DFT results

DFT-HSE06 run on TaSn2 (No. 140), aluminum replacing tin (AlSn), 1 of 16 replaced finished: substitution energy = 0.1 eV
MS0 run on MnFeCo2Ni4 (P4/mmm) finished: electronic density of states near the Fermi level (within about 0.4 eV) = 0.574 states/eV per atom, spin polarisation in the vicinity of the Fermi level = -22.65 %, largest atomic spin magnetic moment = 3.375 Bohr magnetons